Computed values

formula  case  method  remark  result
clean monoclinic ZrO2(-111) surface  Cl atom (bonded to Hf) of intact adsorbed HfCl4, coverage = 0.75/nm2  HSE06 ΔSCF on r2SCAN+rVV10 geometries  not checked against measurements; partly dissociated, with a bond stretched by over 18%  core-level Cl 2p3/2 binding-energy shift (relative to Cl bonded to Hf in gaseous HfCl4) -2.50 eV
amorphous InGaZnO_x (In/Ga/Zn molar ratio 1/4/1)  Ga atom (bonded to 4 O; 3.08 Å from the defect) at an O vacancy holding one H (charge -1; as H on metal; the missing O was bonded to 1 In and 2 Ga; nearest metals Ga at 1.5 Å, In at 1.6 Å, Ga at 2.3 Å, Ga at 3.3 Å and Zn at 3.6 Å)  r2SCAN  not checked against measurements; a learned potential made the glass; metals trap two of the electrons, and in HSE06 such forms are almost never as stable as charge +1; without the cell's charged background, about 0.2 eV higher per unit of positive charge; with the core hole its sign may differ  initial-state Ga 1s binding-energy shift (relative to its element's mean in the defect-free film) 0.05 eV; initial-state Ga 1s binding-energy shift (relative to the same atom without the defect) 0.03 eV
missing O atom near the interface of an Al2O3 film on GaN(0001)  interface 2, GaN (000-1) (N face)/amorphous Al2O3, d = 3.2 Å into the Al2O3, site bonded to 3 Al atoms, Fermi level at the VBM of GaN, against O2 molecules  HSE06  one site in one model; includes a wider rearrangement of the stack; not converged with the cell's size; a lower structure may be missing; not checked against measurements  formation energy (charge +2) 0.53 eV
the reaction MoOBr2* → MoOBr* + Br* on Mo(110)  -  RPBE//rev-vdW-DF2  -  activation barrier from the adsorbed reactant 0.08 eV
[ZrF3(OH)(H2O)4](aq) + HF(aq) = [ZrF4(H2O)4](aq) + H2O  -  DLPNO-CCSD(T)/CBS//B3LYP-D4 plus ωB97M-V/SMD solvation with no outer waters  not checked against measurements, and ωB97M-V/SMD's mean absolute error on binding constants is 8.1 log units  log10 of the equilibrium constant at 25 °C 10.2
gaseous C2H3  name: vinyl radical  CCSD(T)//ωB97X-D3(BJ)  not checked against measurements  vertical ionization energy 9.54 eV; vertical electron affinity 0.12 eV; anion vertical detachment energy 1.13 eV
the Σ3 (11-1)/(-1-15)[1-10] asymmetric tilt grain boundary in CsCl-type RhAl  -  RPBE  not checked against measurements  work of separation 3.24 J/m²
CBrI + H⁻ channel of DEA to gaseous CHBrI  -  r2SCAN-D4//ωB97X-D3(BJ)  not checked against measurements  thermochemical threshold energy at 0 K 3.17 eV